| Formula | Method | Remark | Result |
|---|---|---|---|
| SiHI₂ adsorbate on the Ni/Si-terminated NiSi(111) facet | rev-vdW-DF2 | some starts fell apart, so it may be short-lived | shortest interfacial Si–Ni bond, adsorbate Si to surface Ni 2.20 Å; shortest interfacial I–Si bond, adsorbate I to surface Si 2.72 Å; d_max(I-Si) within the adsorbate 2.70 Å; Si–H bond length in the adsorbate 1.50 Å |
| SiF3 adsorbed on Ni-terminated δ-Ni2Si(100) (axes b < a < c) | rev-vdW-DF2 | - | shortest interfacial Si–Ni bond, adsorbate Si to surface Ni 2.21 Å; shortest interfacial F–Ni bond, adsorbate F to surface Ni 2.15 Å; d_max(F-Si) within the adsorbate 1.68 Å |
| SiH3SiH2 adsorbed on Ni(111) | rev-vdW-DF2 | some starts fell apart, so it may be short-lived | shortest interfacial Si–Ni bond, adsorbate Si to surface Ni 2.19 Å; shortest interfacial H–Ni bond, adsorbate H to surface Ni 1.58 Å; d_max(Si-H) within the adsorbate 1.73 Å; intra-adsorbate Si–Si bond length 2.34 Å |